First-principles data

* Pb4Sn4Se3Te5 (space group Cm, No. 8), substitutional Bi on the Pb site (site 1 of 3), 1/8 substitution: MACE-MPA-0 (machine-learned potential) substitution energy 0.5 eV
* Cr4VTe8 (space group P-3m1, No. 164), substitutional Sn on the Cr site (8-fold site), 1/8 substitution: N12 (remark: doubtful: it includes the strain energy of another functional's geometry) substitution energy 0.2 eV